Simulation summary

Compound; Symmetry; Case; Theory; Remark; Result
In2TeSe2; I41md; F on Te's site; r²SCAN+rVV10 with HSE06 band edges; -; "zero phonon line (electron capture at charge 0) 1.30 eV; relaxation energy (electron capture at charge 0) 1.32 eV"
La2O2Te; I4/mmm; N incorporated on the Te sublattice (N_Te); r²SCAN with HSE06 band edges; -; "transition level above valence band (+1/-1) 1.71 eV; transition level below conduction band (+1/-1) 1.07 eV"
Ba2LaAg5S6; C2/m; Mn incorporated on the La sublattice (Mn_La); HSE06; -; "transition level above valence band (0/-1) 0.03 eV; transition level below conduction band (0/-1) 2.22 eV"
(211)-oriented Cu2InO4 surface; I41/a; O-terminated, with O and InO beneath and, on the other side, Cu-terminated, with O beneath; r2SCAN; -; "mean surface energy 1.24 J/m²; mean tensile surface stress averaged over directions 3.3 N/m"
YScSe3; C2/m; Mg incorporated on the Y sublattice (Mg_Y), at the defect's most favorable μ limit; r²SCAN+rVV10 with HSE06 band edges; further charges may be stable; "formation energy with Fermi level at valence band top (charge +1) 1.61 eV; formation energy with Fermi level at valence band top (charge 0) 1.05 eV; formation energy with Fermi level at valence band top (charge -1) 1.07 eV"
(010)-oriented OsBr4 surface; Pbca; terminated by half a layer of Br, with half a layer of Br and Os beneath; r²SCAN+rVV10; -; outer atoms move out from slab middle (Br) 0.02 Å
In2AlN3; Cmc21; Mg on Al's site, in equilibrium with the phases into which the crystal would decompose; r²SCAN with HSE06 band edges; further charges may be stable; "formation energy with Fermi level at valence band top (charge 0) 1.97 eV; formation energy with Fermi level at valence band top (charge -1) 2.54 eV"
C6H2PO2F5; P21; S incorporated on the F sublattice (S_F), lattice site 2a (0.22 0.74 0.64), growth environment most favourable for its incorporation; r²SCAN+rVV10 with HSE06 band edges; -; "formation energy with Fermi level at valence band top (charge +1) -0.28 eV; formation energy with Fermi level at valence band top (charge 0) 0.29 eV; formation energy with Fermi level at valence band top (charge -1) 3.12 eV"
Mg4VO5; I4/m; (001) surface, ending in Mg4VO5 over Mg4VO5; r²SCAN+U; -; "empty surface states below conduction bottom 1.31 eV; tensile surface stress averaged over directions 3.1 N/m"
Sc6C2NS3; C2/m; (10-1) surface, ending in 3 Sc over C2NS3; r2SCAN; -; tensile surface stress averaged over directions 2.4 N/m
(GdxLa1−x)2CuO4 (x = 0.875); I4/mmm; randomly substituted solid solution; r2SCAN; -; "mixing energy 1.5 meV/atom; interaction parameter 0.049 eV per shared site; net spin moment 0.00 μB/atom; density 7.95 g/cm³; volume above Vegard's law 0.8 %"
Ba3Sn2O7; I4/mmm; Sn on Ba's site, site 4e at 0 0 0.19, in the growth that favours it most; r²SCAN with HSE06 band edges; further charges may be stable; formation energy with Fermi level in mid gap 1.27 eV